{"formula": "fluorinated anatase TiO2(101), with 10.3 F per nm²", "case": "reaction Ti(CH3)2* + F* + CH4(g) → Ti(CH3)3* + HF(g) at a top Ti atom (originally bonded to 4 O and 2 F), 1.16 nm² cell", "xc": "HSE06-D3(BJ)//r2SCAN+rVV10", "remark": "not checked against measurements; a state may be metastable", "energy change on ligand uptake [eV]": 3.75}
{"formula": "InF3(01-12)", "case": "reaction In(Me2amd)2* + F* + H(Me2amd)(g) → In(Me2amd)3* + HF(g) (Me2amd = N,N'-dimethylacetamidinate) at a top In atom (originally bonded to 6 F), 1.17 nm² cell", "xc": "r2SCAN+rVV10", "remark": "not checked against measurements; a state may be metastable; crowded by its periodic images", "energy change on ligand uptake [eV]": 0.45}
{"formula": "fluorinated rutile SnO2(110), with 9.3 F per nm²", "case": "reaction SnH2* + F* + H2(g) → SnH3* + HF(g) at a top Sn atom (originally bonded to 5 O and 1 F), 1.29 nm² cell", "xc": "ωB97M-V//r2SCAN+rVV10", "remark": "not checked against measurements; a state may be metastable; sensitive to the slab's thickness", "energy change on ligand uptake [eV]": 2.02}
{"formula": "amorphous form of HfF₄", "case": "reaction Hf(CH3)3* + F* + CH4(g) → Hf(CH3)4* + HF(g) at a top Hf atom (originally bonded to 6 F), 1.39 nm² surface cell", "xc": "rev-vdW-DF2//r2SCAN+rVV10", "remark": "not checked against measurements; one site of one small amorphous model", "energy change on ligand uptake [eV]": 3.10}
{"formula": "bixbyite-structure In₂O₃(111) fluorinated to 3.4 F per nm²", "case": "reaction InCl2* + F* + HCl(g) → InCl3* + HF(g) at a top In atom (originally bonded to 3 O and 3 F), 1.78 nm² surface cell", "xc": "ωB97M-V//r2SCAN+rVV10", "remark": "not checked against measurements; a state may be metastable", "energy change on ligand uptake [eV]": -0.33}
{"formula": "(0001) facet of LaF₃", "case": "reaction La* + F* + Hdmae(g) → La(dmae)* + HF(g) (dmae = 2-dimethylaminoethoxide) at a top La atom (originally bonded to 9 F), 1.33 nm² surface cell", "xc": "HSE06-D3(BJ)//r2SCAN+rVV10", "remark": "not checked against measurements", "energy change on ligand uptake [eV]": -0.33}
{"formula": "fluorinated monoclinic ZrO2(-111), with 18.0 F per nm²", "case": "reaction Zr(C2H5)3* + F* + Zn(C2H5)2(g) → Zr(C2H5)4* + ZnF(C2H5)(g) at a top Zr atom (originally bonded to already come out onto the surface, 6.4 Å from its site, and has 6 F), in a rebuilt form of the surface, 1.33 nm² cell", "xc": "rev-vdW-DF2//r2SCAN+rVV10", "remark": "not checked against measurements; includes a rearrangement of the surface; the surface has many rebuilt forms, and lower ones may exist; the surface is metastable, as it has a lower form", "energy change on ligand uptake [eV]": 1.48}
{"formula": "(110) facet of ZnF₂", "case": "reaction Zn* + F* + CH4(g) → Zn(CH3)* + HF(g) at a top Zn atom (originally bonded to 5 F), 1.65 nm² surface cell", "xc": "RPBE//r2SCAN+rVV10", "remark": "not checked against measurements", "energy change on ligand uptake [eV]": 1.41}
{"formula": "bare a-Al₂O₃ slab", "case": "reaction Al(hfac)* + Hhfac(g) → Al(hfac)2* + H* (on O) at a top Al atom (originally bonded to 3 O), 1.11 nm² surface cell", "xc": "r2SCAN+rVV10", "remark": "not checked against measurements; a state may be metastable; crowded by its periodic images; one patch of a glass that a learned potential made", "energy change on ligand uptake [eV]": -1.89}
{"formula": "amorphous HfO2 with 6.7 F per nm²", "case": "reaction Hf(OCH3)2* + F* + Si(CH3)3(OCH3)(g) → Hf(OCH3)3* + SiF(CH3)3(g) at a top Hf atom (originally bonded to 5 F and 1 O), 1.19 nm² cell", "xc": "HSE06-D3(BJ)//r2SCAN+rVV10", "remark": "not checked against measurements; one patch of a glass that a learned potential made; the surface is metastable, as it has a lower form", "energy change on ligand uptake [eV]": -0.26}
{"formula": "α-AlF₃(011̄2) at its fivefold-coordinated site", "case": "reaction Al(Me2amd)2* + F* + H(Me2amd)(g) → Al(Me2amd)3* + HF(g) (Me2amd = N,N'-dimethylacetamidinate) at a top Al atom (originally bonded to 5 F), 1.92 nm² surface cell", "xc": "HSE06-D3(BJ)//r2SCAN+rVV10", "remark": "not checked against measurements; a state may be metastable", "energy change on ligand uptake [eV]": 0.93}
{"formula": "(100) face of β-ZrF₄", "case": "reaction Zr* + F* + HCl(g) → ZrCl* + HF(g) at a top Zr atom (originally bonded to 6 F), 1.54 nm² surface cell", "xc": "ωB97M-V//r2SCAN+rVV10", "remark": "not checked against measurements", "energy change on ligand uptake [eV]": 0.27}
{"formula": "(001) facet of CuCl₂", "case": "reaction Cu* + PMe3(g) → Cu(PMe3)* at a top Cu atom (originally bonded to 4 Cl), 1.67 nm² surface cell", "xc": "r2SCAN+rVV10", "remark": "not checked against measurements; a lower magnetic state may exist; a state may be metastable", "energy change on ligand uptake [eV]": -0.89}
{"formula": "fluorinated β-Ga2O3(010), with 11.6 F per nm²", "case": "reaction Ga* + F* + HCl(g) → GaCl* + HF(g) at a top Ga atom (originally bonded to 3 F and 2 O), 1.37 nm² cell", "xc": "HSE06-D3(BJ)//r2SCAN+rVV10", "remark": "not checked against measurements; the surface is metastable, as it has a lower form", "energy change on ligand uptake [eV]": -0.53}
{"formula": "(100) face of β-ZrF₄", "case": "reaction ZrCl3* + F* + SiCl4(g) → ZrCl4* + SiFCl3(g) at a top Zr atom (originally bonded to 6 F), 1.54 nm² surface cell", "xc": "ωB97M-V//r2SCAN+rVV10", "remark": "not checked against measurements; a state may be metastable", "energy change on ligand uptake [eV]": 0.30}
{"formula": "(101̄4) facet of MnCl₂", "case": "reaction Mn* + TMEDA(g) → Mn(TMEDA)* (TMEDA = tetramethylethylenediamine) at a top Mn atom (originally bonded to 5 Cl), 1.58 nm² surface cell", "xc": "RPBE//r2SCAN+rVV10", "remark": "not checked against measurements", "energy change on ligand uptake [eV]": -0.10}
{"formula": "MgCl2(10-14)", "case": "reaction Mg* + Cl* + C2H6(g) → Mg(C2H5)* + HCl(g) at a top Mg atom (originally bonded to 5 Cl), 1.56 nm² cell", "xc": "r2SCAN+rVV10", "remark": "not checked against measurements", "energy change on ligand uptake [eV]": 2.93}
{"formula": "NiCl2(10-14)", "case": "reaction Ni* + Cl* + CH4(g) → Ni(CH3)* + HCl(g) at a top Ni atom (originally bonded to 5 Cl), 1.44 nm² cell", "xc": "r2SCAN+rVV10", "remark": "not checked against measurements; another spin state is close in energy", "energy change on ligand uptake [eV]": 2.54}
{"formula": "fluorinated wz-ZnO(101̄0), 11.9 F nm⁻²", "case": "reaction Zn(dmae)* + F* + Hdmae(g) → Zn(dmae)2* + HF(g) (dmae = 2-dimethylaminoethoxide) at a top Zn atom (originally bonded to 4 F and 1 O), 1.34 nm² surface cell", "xc": "HSE06-D3(BJ)//r2SCAN+rVV10", "remark": "not checked against measurements; the surface is metastable, as it has a lower form", "energy change on ligand uptake [eV]": -0.20}
{"formula": "(100) face of ZnCl₂ in the δ phase", "case": "reaction Zn* + PMe3(g) → Zn(PMe3)* at a top Zn atom (originally bonded to 4 Cl), 1.82 nm² surface cell", "xc": "rev-vdW-DF2//r2SCAN+rVV10", "remark": "not checked against measurements", "energy change on ligand uptake [eV]": -1.00}
{"formula": "(111) facet of SrF₂", "case": "reaction Sr* + F* + Si(CH3)3(OCH3)(g) → Sr(OCH3)* + SiF(CH3)3(g) at a top Sr atom (originally bonded to 7 F), 1.29 nm² surface cell", "xc": "ωB97M-V//r2SCAN+rVV10", "remark": "not checked against measurements", "energy change on ligand uptake [eV]": 0.36}
{"formula": "ScF3(100) at its fivefold site", "case": "reaction Sc(CH3)* + F* + Al(CH3)3(g) → Sc(CH3)2* + AlF(CH3)2(g) at a top Sc atom (originally bonded to 5 F), 1.62 nm² cell", "xc": "r2SCAN+rVV10", "remark": "not checked against measurements; a state may be metastable", "energy change on ligand uptake [eV]": 1.26}
{"formula": "(010) facet of YF₃", "case": "reaction YCl* + F* + HCl(g) → YCl2* + HF(g) at a top Y atom (originally bonded to 8 F), 1.66 nm² surface cell", "xc": "rev-vdW-DF2//r2SCAN+rVV10", "remark": "not checked against measurements", "energy change on ligand uptake [eV]": 0.16}
{"formula": "(110) facet of NiF₂", "case": "reaction Ni* + F* + CH4(g) → Ni(CH3)* + HF(g) at a top Ni atom (originally bonded to 5 F), 1.20 nm² surface cell", "xc": "r2SCAN+rVV10", "remark": "not checked against measurements", "energy change on ligand uptake [eV]": 2.32}